DFT results

PBEsol predicts that tetragonal YOF ([110]–[001] shear strain: +4.5%) has a lowest ω_opt(Γ) (< 0 if imaginary) of 124.1 cm⁻¹, an ε∞ (isotropic average) of 3.452 and an isotropically averaged refractive index n(λ → ∞) of 1.858. In the lab, unstrained YOF (tetragonal, P4/nmm) shows a refractive index of 1.728 (at 589 nm, middle principal value).
HSE06 predicts that MgCu4Zn [F-43m] has an E_form of -0.07 eV atom⁻¹.